[ωB97M-V/SMD//B3LYP-D4 with no outer waters] aqueous [TiCl(OH)(H2O)4]⁺, octahedral, doublet: IAO net charge q(Ti) = 1.31 e, net charge on the Cl ligand from IAO population analysis = -0.62 e, intrinsic atomic orbital (IAO) charge of the hydroxo ligand = -0.39 e, ⟨q_IAO⟩ of the H₂O ligands = 0.17 e, max q_IAO(H) = 0.439 e, Ti spin population = 0.99
[ωB97M-V/SMD//B3LYP-D4 with no outer waters] dication [Ti(C5H7O2)(H2O)4]²⁺ in water, octahedral, doublet, ligand bound by 2 carbonyl O; ligand, in any protonation state: acetylacetonate: IAO net charge q(Ti) = 1.44 e, intrinsic atomic orbital charge on the acetylacetonate ligand = -0.27 e, ⟨q_IAO⟩ of the H₂O ligands = 0.21 e, max q_IAO(H) = 0.447 e, Ti spin population = 0.97
[ωB97M-V/SMD//B3LYP-D4 with no outer waters] [TiF(OH)(H2O)4]+ (solvent: water), octahedral, S = 1/2: IAO net charge q(Ti) = 1.41 e, net charge on the F ligand from IAO population analysis = -0.61 e, ⟨q_IAO⟩ of the H₂O ligands = 0.16 e, intrinsic atomic orbital (IAO) charge of the hydroxo ligand = -0.45 e, max q_IAO(H) = 0.440 e, Ti spin population = 0.99